Crystal  Space group  Case  Theory  Remark  Result
monoclinic HfO2  P21/c  F on O's site next to Y on Hf's site, charge 0, on the O site with 3 Hf at 2.04 to 2.14 Å, atom: F with 2 Hf at 2.11 to 2.24 Å, 1 Y at 2.24 Å and 3 O at 2.48 to 2.72 Å, part of the defect  PBEsol ΔSCF on r²SCAN geometries  such values missed their lab check, which had only other elements  F 1s core-level binding energy shift relative to substitutional F on the O site in charge state +1 -0.28 eV
a-Na2Si2O5  -  reaction Na-O + NH3 → Na-NH2 + H-O of one molecule with one Na-O bond, one representative 2.28 Å Na–O bond, attacked Na bonded to 5 O, leaving O bonded to 1 Si and 3 Na at 86°, 99° and 134° to the bond, product state  r²SCAN+rVV10  a learned potential made the glass; other bonds change too  Na–O distance (attacked atom to leaving atom) 3.00 angstrom; distance from the molecule-derived N to the attacked Na site 2.47 angstrom; d(N_molecule–H_transferred) 3.28 angstrom; distance between the leaving O and the transferred H 1.06 angstrom
the reaction Ru(EtCp)(dmpd)* → Ru(cyclo[C(CH2CH3)CCHCHCH])(dmpd)* + H* on Ru(10-15) precovered with 5.9 O per nm²  -  1.69 nm² cell, dmpd: 2,4-dimethylpentadienyl  rev-vdW-DF2  the layer rearranges into a higher form than its reference, and a lower one may exist; the search may have missed a lower arrangement of the layer  length of the breaking C-H bond in the transition state 1.54 angstrom; transition-state imaginary-mode wavenumber with immobile slab atoms, sign dropped 849 cm^-1; net QTAIM charge on the adsorbate in the transition state 0.00 e; ZPVE correction to the forward barrier height -0.21 eV
NH2/NH-terminated β-Si3N4(0001) (6.0 and 6.0 nm⁻², respectively)  -  etch step (*N)2SiF2 + HCl(g) → (*N)SiClF2 + *NH (HCl breaking the Si-N back bond; once the site has reacted with 1 HF; the site also has a dative bond to *NH2), 1.50 nm² surface cell  RPBE//r²SCAN+rVV10  not checked against measurements  product energy with respect to the separated reactants 0.71 eV
bare, unpassivated amorphous Al2O3  -  Cl atom (bonded to Si, and to Al of the surface) of intact adsorbed SiMe3Cl, adsorbed at an areal density of 0.90/nm²  PBEsol ΔSCF on r²SCAN+rVV10 geometries  its lab check passed, but had no case like this; one small patch, and a learned potential made the glass; at best metastable, as a reacted form is lower  BE(Cl 2p3/2) relative to E_vac of the surface prior to adsorption (single-line experimental calibration) 206.27 eV
reaction Ti(N(CH3)2)3(Cp)* + H* → Ti(N(CH3)2)3* + CpH* on Si/Ti-terminated C54-TiSi2(131) (axes a < b < c)  -  -  harmonic transition-state theory on rev-vdW-DF2  this method missed its lab check on barriers; only an estimate, as no saddle converged  lg(k_rev/s⁻¹) at 300 °C, site-normalised, unit coverages -6.0
MoSi2  No. 139  Cr replacing Mo, chemical potentials bounded by the elemental phases or spontaneous vacancy formation, competing compounds not considered  PBEsol on r²SCAN geometries  not checked against measurements; may not be converged with the cell's size  Cr impurity formation energy in the Mo-rich limit, referenced to bulk Cr 0.63 eV; Cr impurity formation energy in the Si-rich limit, referenced to bulk Cr -1.18 eV
HfO2:(Ca,W) in the polar Pca2₁ phase, on 6.25% and 6.25% of cation sites respectively  -  stress-free, single Hf28Ca2W2O64 special quasirandom structure, collective polarization reversal through the nonpolar tetragonal intermediate  DFT-PBEsol  the same calculation in r2SCAN+rVV10 missed its lab check; real films switch at far lower fields  forward-switching intrinsic Ec, from the steepest gradient of the energy–polarization path 11.4 MV/cm; backward intrinsic coercive field (maximum-slope estimate from the switching path) 13.1 MV/cm